formula	symmetry	system	method	remark	result
non-crystalline InGaZnO4	-	O atom (bonded to 1 In and 3 Zn; 2.77 Å from the defect) at an O vacancy holding two H (charge 0; as one H on metal and a hydroxyl; the missing O was bonded to 3 In; nearest metals In at 2.0 Å, In at 2.1 Å, In at 2.3 Å, Zn at 3.0 Å and Zn at 3.2 Å)	HSE06 on r2SCAN geometries	such values missed their lab check; a learned potential made the glass; it may ionize in a larger cell; includes a lasting rearrangement of the glass	quadrupole coupling C_Q of ¹⁷O -1.47 MHz
HZO	Cmmm, orthorhombic	As dopant on an O site, 4g site, 1 × Hf + 2 × Zr at avg. 2.10 Å	DD-RSH-CAM	this method missed its lab check	transition level above valence band (+3/-1) 4.03 eV; transition level below conduction band (+3/-1) 2.43 eV
corundum (alumina)	-	Si dopant on an Al site neighboring an O vacancy defect, charge -1, atom: Al with 5 O at 1.87 to 2.07 Å and 1 Si at 2.34 Å, 2.0 Å from the defect	PBEsol ΔSCF on r2SCAN geometries	such values missed their lab check, which had only other elements	core-level Al 2p binding-energy shift (relative to the perfect crystal) -1.71 eV
clean Si(001)-2×1	-	reaction P (second layer) + Si (top layer) → P (top layer) + Si (second layer) (direct exchange between the top two layers; the two bonded atoms swap places directly, with no adatom or vacancy to help), 2.36 nm² cell	r2SCAN+rVV10	not checked against measurements; a bare dimer is flat rather than buckled in some state; its electronic state is in doubt	activation barrier 1.43 eV